hybrid DFT (HSE06) predicts that the fluorine-on-oxygen substitutional defect in InGaZnO4 (amorphous, low density, 5.24 g/cm³) (O site, first coordination shell in the undefected structure: 2 Ga (1.80, 1.87 Å) + 1 Zn (1.95 Å)) (remark: a learned potential made the glass; not checked against measurements; one site in one model) has a reaction energy of filling the O vacancy (negative if favourable) (from ½F2, charge 0 when empty and +1 when filled, Fermi level at the conduction band minimum) of -4.10 eV and a reaction energy of filling the O vacancy (negative if favourable) (from ½F2, charge +2 when empty and +1 when filled, Fermi level at the conduction band minimum) of -3.98 eV.